Computed values

| formula | symmetry | system | theory | remark | result |
|---|---|---|---|---|---|
| pseudomorphic Hf on bare TiC(100) | - | - | rev-vdW-DF2 | the same calculation in r2SCAN+rVV10 missed its lab check on wetting | energy per atom to add monolayer 1 from the unstrained bulk metal (negative if it wets) 0.06 eV; energy per atom to add monolayer 2 from the unstrained bulk metal -0.24 eV; energy per atom to add monolayer 3 from the unstrained bulk metal 0.10 eV; change in surface energy from the first monolayer, against the bulk metal 0.11 J/m²; binding energy per atom of the first monolayer against free atoms (positive if bound) 6.42 eV |
| NO neutral loss (Mo(CO)(NO)⁻ → Mo(CO)⁻, gas phase) | - | - | ωB97M-V//ωB97X-D3(BJ) | not checked against measurements; the double hybrid and the other functionals disagree; spin-contaminated; a ground state's spin is unsure | dissociation energy at 0 K 2.85 eV |
| sapphire (aluminum(III) oxide) | - | Ce replacing Al, direction-averaged, q = +1, n_def = 1e20 cm⁻³, carrier-phonon scattering not included | PBEsol (partly with r2SCAN force constants) + T-matrix and Boltzmann transport | the same calculation in r2SCAN missed its lab check on dopants that give free carriers; may not be converged in the phonon mesh | lattice thermal conductivity at 300 K (with only the defect's mass change) 27.2 W/(m K) |
| MgO | Fm-3m | Nb on Mg's site | DD-RSH-CAM | - | highest stable charge 3 e; lowest stable charge 0.00 e |
| zinc-blende SiGe | F-43m | interstitial C, an ordered alloy, charge -1, Cs symmetry, local vibrational mode: the 2nd highest of 3, mainly a stretch of Ge-C | r2SCAN | - | harmonic wavenumber 735 cm-1; harmonic wavenumber (64-site cell, one k-point) 726 cm-1; harmonic wavenumber (¹³C in place of ¹²C at the defect's C) 711 cm-1 |
| Si(111):H (1 H per top Si) after H → Cl exchange at 2.6 sites/nm² | - | recoil ejection of SiCl from the surface, outward momentum normal to the surface imparted to the entire SiCl moiety, attached via 3 Si–Si bonds with its Si lying 2.08 Å beneath the topmost atom, 1.15 nm² simulation cell, 0 K | r2SCAN | this method missed its lab check on differences between elements' cohesive energies | frozen-atom removal energy (to take neutral SiCl far away with every atom frozen) 6.29 eV |
| SiH(NMe2)3 adsorbed on bare RuAl(110) | - | coverage 1.00 per nm², intact | rev-vdW-DF2 | the same calculation in r2SCAN+rVV10 missed its lab check; at best metastable, as a reacted form is lower in r2SCAN+rVV10 | adsorption energy (negative if bound) -1.43 eV |
| cubic boron monoarsenide | - | P interstitial, charge state -1, free-carrier scattering neglected, defect concentration 1 × 10²⁰ cm⁻³ | r2SCAN + T-matrix and Boltzmann transport | this method missed its lab check on dopants that give free carriers | mean phonon-defect scattering rate (1.5 THz) 0.41 ns⁻¹; mean phonon-defect scattering rate (2 THz) 1.6 ns⁻¹; mean phonon-defect scattering rate (3 THz) 19 ns⁻¹; mean phonon-defect scattering rate (4 THz) 110 ns⁻¹; mean phonon-defect scattering rate (6 THz) 80 ns⁻¹; mean phonon-defect scattering rate (8 THz) 79 ns⁻¹ |